formula	symmetry	system	theory	remark	result	experiment
Ba4Ag3Al	Pmm2	-	DFT-PBEsol	-	average volume per atom 34.6 Å^3/atom	-
T-yttrium niobate	-	(101) facet, 4.7 Å film	vdW-DF2	doubtful: it includes the strain energy of another functional's geometry	surface energy σ 1.10 J/m^2	-
Ni5PtCoFe	P4/mmm, No. 123	Pb_Pt, 1 in 4	DFT-PBEsol	-	density of states N(E) averaged over approximately E_F ± 0.4 eV 1.086 states/eV per atom; spin polarization around the Fermi energy -52.84 %; net magnetic moment of the simulation cell (spin only) 30.13 μ_B; highest spin moment of any atom 2.839 μ_B	-
Cs3AuGe4	Pmmn	(100) surface, 14.2 Å film	HISS	-	calculated lowest direct band-gap energy E_dir 1.014 eV	-
NiPd4Fe4	I4/mmm, No. 139	(001) facet, 3.6 Å film	DFT (r2SCAN)	-	magnetic moment 1.73 μB/atom	-
Sc3Li5	Cmmm, No. 65	-	PET-OMAD-S (machine-learned potential)	-	heat of formation 0.23 eV atom⁻¹	-
Y2LuAu5	Amm2	-	DFT (r2SCAN)	doubtful: the cell and its end members may not have kept one structure	ΔE_mix vs. P-62m Y3Au5 and P-62m Lu3Au5 -2.124 meV atom⁻¹	-
Hf2Cr2C3	R3m, No. 160	Sc_Hf (3-fold site), 12.5% Sc	DFT (r2SCAN)	-	density of states N(E) averaged over approximately E_F ± 0.4 eV 0.243 states/eV per atom; spin polarization around the Fermi energy 14.14 %; net magnetic moment of the simulation cell (spin only) 17.13 μ_B; highest spin moment of any atom 2.362 μ_B	-
scheelite-type yttrium orthovanadate	-	-	DD-r2SCANH	-	calculated largest E_g near the Fermi energy 4.907 eV; calculated energy gap between occupied and unoccupied states 4.907 eV	YVO4 (I41/amd): band gap = 3.7 eV (phosphor host, Eu activated)
MnCr2V	I4/mmm, No. 139	(100) facet, 6.0 Å film	DFT (r2SCAN)	doubtful	work function φ 4.75 eV	-
Au2Pd6Zr	C2/m, No. 12	-	DFT-PBEsol	-	average volume per atom 15.6 Å^3/atom	-
Pd4Pt3Hf	Immm, No. 71	(010) facet, 6.0 Å film	rev-vdW-DF2	doubtful: it includes the strain energy of another functional's geometry	surface energy σ 2.24 J/m^2	-
LaYS2	R-3m	(11-20) surface, 3.9 Å film	PET-MAD-S 1.6 (machine-learned potential)	-	surface energy σ 1.16 J/m^2	-
VW2Ta5C8	Cm, No. 8	-	hybrid DFT (HSE06)	-	density of states N(E) averaged over approximately E_F ± 0.4 eV 0.261 states/eV per atom	-
LiSeAsS	Cm	(010) surface, 5.3 Å film	optB88-vdW	-	electron affinity χ 4.03 eV	-
Au5Zn4Ge	P4/mmm	-	DFT-PBEsol	-	lattice parameter a 3.204 Å; length of lattice vector c 15.41 Å; density 13.85 g cm⁻³; mean NN distance 2.727 Å; minimum distance between any two atoms 2.712 Å	-
NbZr5C5	C2/m, No. 12	-	HSE03	-	average volume per atom 13.6 Å^3/atom	-
YbNi	Pnma, No. 62	(010) facet, 5.8 Å film	DFT-PBEsol	-	electron affinity χ 3.25 eV	-
ZrSSe	Pnma, No. 62	(010) facet, 5.8 Å film	DFT-PBEsol	-	electron affinity χ 4.31 eV	-
Ti3Ir2CuGaAl2	Amm2	-	DFT-PBEsol	-	density of states N(E) averaged over approximately E_F ± 0.2 eV 0.455 states/eV per atom; shear modulus (VRH average) 92.11 GPa; modulus of elasticity (Hill average) 235.7 GPa; isotropic Poisson ratio (VRH) 0.280; longitudinal wave velocity of the polycrystalline aggregate 5.767 km/s; transverse elastic wave velocity in the polycrystal 3.190 km/s	-
iron(III) oxide	R-3c, No. 167	Te_Fe, 1 in 16	mBEEF	-	density of states N(E) averaged over approximately E_F ± 0.4 eV 0.370 states/eV per atom; spin polarization around the Fermi energy -98.31 %; net magnetic moment of the simulation cell (spin only) 72 μ_B; highest spin moment of any atom 4.143 μ_B	-
HgTl2SnI4	C2/m	-	DFT-PBEsol	-	compression modulus 17 GPa	-
TlAuS2	P4/mbm, No. 127	Ag_Au, 1 in 8	TM	doubtful: it includes the strain energy of another functional's geometry	substitutional energy 0.49 eV	-
Sn3AuSb	P21/c, No. 14	(010) facet, 6.7 Å film	rev-vdW-DF2	doubtful: it includes the strain energy of another functional's geometry	surface energy σ 0.45 J/m^2	-
Mo4Ta	I4/mmm, No. 139	V_Ta^0, 25-atom cell, Ta-rich	SOGGA	doubtful: it includes the strain energy of another functional's geometry	ΔE_f 5.02 eV	-
Cr3Pt2Au3	Cmmm	-	DFT-PBEsol	not the ground state; doubtful: it relaxed to a cell whose proportions differ from the given one's by over 8%	ΔE_mix vs. Cmmm Cr3Pt5 and Cmmm Cr3Au5 94.70 meV atom⁻¹; isotropic Poisson ratio (VRH) 0.343; longitudinal wave velocity of the polycrystalline aggregate 3.896 km/s; transverse elastic wave velocity in the polycrystal 1.906 km/s; θ_D from elastic constants 256.2 K	-
L12 Rh3Ta	-	(111) facet, 4.4 Å film	DFT-PBEsol	-	surface energy σ 2.63 J/m^2	-
ordered W0.125Mo0.875	R-3m, No. 166	Mn_Mo (site 1 of 3), 1 in 28	DFT-PBEsol	-	substitutional energy 0.52 eV	-
SnHfS3Se	P-1, No. 2	Cl_Se, 1 in 4	r2SCAN+D3(BJ)	-	substitutional energy -0.45 eV	-
TaLaCa2O6	R-3, No. 148	Mo_Ta, 1 in 7	DFT-PBEsol	-	substitutional energy 3.96 eV	-
Zr3Pd3Zn2Al	Amm2	neutral Pd interstitial, 27-atom cell	TASK	-	density of states N(E) averaged over approximately E_F ± 0.4 eV 0.511 states/eV per atom	-
Mo2Ta	P4/mmm, No. 123	(110) facet, 4.5 Å film	DFT (LDA)	-	density of states N(E) averaged over approximately E_F ± 0.2 eV 1.226 states/eV per atom	-